Computed values

[PBE0-D3(BJ)//ωB97X-D3(BJ)] the gas-phase ion-pair formation e⁻ + HC3N → NCC⁻ + CH⁺ + e⁻, parent molecule: cyanoacetylene (remark: not checked against measurements): thermochemical threshold energy at 0 K = 17.34 eV
[r2SCAN-D4//ωB97X-D3(BJ)] the gas-phase dissociative electron attachment e⁻ + GeF(OH)2 → GeF(OH) + OH⁻ (remark: not checked against measurements): thermochemical threshold energy at 0 K = 0.48 eV
[r2SCAN-D4//ωB97X-D3(BJ)] gas-phase dissociative electron attachment e⁻ + Ir(C5Me5)(C2H4) → Ir(C2H4)⁻ + C5Me5 (remark: not checked against measurements; a ground state's spin is unsure): thermochemical threshold energy at 0 K = 3.23 eV
[CCSD(T)//ωB97X-D3(BJ)] I-loss channel forming SnCl3⁻ in DEA to gaseous SnCl3I (remark: not checked against measurements): thermochemical threshold energy at 0 K = -1.70 eV
[ωB97M-V//ωB97X-D3(BJ)] gas-phase electron-impact dissociative ionization AlCl2(NSi2H6) + e⁻ → NSi2H6⁺ (rearranged) + AlCl2 + 2e⁻ (remark: not checked against measurements): thermochemical threshold energy at 0 K = 10.58 eV
[ωB97M-V//ωB97X-D3(BJ)] gas-phase dissociative ionization e⁻ + HfEt(NMe2)3 → HfEt(NMe2)2⁺ (rearranged) + NMe2 + 2 e⁻ (remark: not checked against measurements): thermochemical threshold energy at 0 K = 9.54 eV
[ωB97M-V//ωB97X-D3(BJ)] O-loss channel forming CrO(OH)⁻ in DEA to gaseous CrO2(OH) (remark: not checked against measurements; unsure, as CCSD(T) disagrees): thermochemical threshold energy at 0 K = 3.18 eV
[CCSD(T)//ωB97X-D3(BJ)] the gas-phase dissociative electron attachment e⁻ + SbO2F → SbO2 + F⁻ (remark: not checked against measurements): thermochemical threshold energy at 0 K = 0.57 eV
[r2SCAN-D4//ωB97X-D3(BJ)] O-loss channel forming PtBr2⁻ in DEA to gaseous PtOBr2 (remark: not checked against measurements; a ground state's spin is unsure): thermochemical threshold energy at 0 K = -0.25 eV
[r2SCAN-D4//ωB97X-D3(BJ)] gas-phase dissociative electron attachment e⁻ + Sn(tBu)(NMe2) → Sn(NMe2) + tBu⁻ (remark: not checked against measurements): thermochemical threshold energy at 0 K = 1.86 eV
[B2GP-PLYP-D3(BJ)//ωB97X-D3(BJ)] GeCl(OH)2⁺ + OH⁻ channel in the electron-impact ion-pair dissociation of gas-phase GeCl(OH)3 (remark: not checked against measurements): thermochemical threshold energy at 0 K = 10.55 eV
[B2GP-PLYP-D3(BJ)//ωB97X-D3(BJ)] Mg⁺ + S⁻ ion-pair channel in gas-phase electron–MgS collisions (remark: not checked against measurements): thermochemical threshold energy at 0 K = 7.62 eV
[B2GP-PLYP-D3(BJ)//ωB97X-D3(BJ)] the gas-phase dissociative electron attachment e⁻ + MgCp(NCO) → MgCp + NCO⁻ (remark: not checked against measurements): thermochemical threshold energy at 0 K = 1.38 eV
[r2SCAN-D4//ωB97X-D3(BJ)] electron-induced heterolytic cleavage InH3(OH2) → InH2(OH2)⁺ + H⁻ in the gas phase (remark: not checked against measurements): thermochemical threshold energy at 0 K = 8.20 eV
[B2GP-PLYP-D3(BJ)//ωB97X-D3(BJ)] the gas-phase dissociative electron attachment e⁻ + IrH(chd) → Ir(chd)⁻ + H, chd: 1,3-cyclohexadiene (remark: not checked against measurements): thermochemical threshold energy at 0 K = 3.08 eV
[CCSD(T)//ωB97X-D3(BJ)] the gas-phase dissociative ionization e⁻ + ZnBr → Zn⁺ + Br + 2 e⁻ (remark: not checked against measurements): thermochemical threshold energy at 0 K = 10.99 eV